Computed values

ScAl7N8 [Cm], Pt on Al's site, an ordered alloy, on the 2a site with 4 N neighbours at a mean 1.91 Å
functional: DD-RSH-CAM
distance from the Pt atom to its nearest neighbour, N (charge +3): 1.86 Å
displacement of the Pt atom from the lattice site (charge +3): 0.36 Å
distance from the Pt atom to its nearest neighbour, N (charge +2): 1.94 Å
displacement of the Pt atom from the lattice site (charge +2): 0.35 Å
distance from the Pt atom to its nearest neighbour, N (charge +1): 2.02 Å
displacement of the Pt atom from the lattice site (charge +1): 0.38 Å

orthorhombic C1 N4 Si2 [Aea2], Pt_Si defect
functional: DD-RSH-CAM
distance from the Pt atom to its nearest neighbour, N (charge -4): 1.95 Å
displacement of the Pt atom from the lattice site (charge -4): 1.12 Å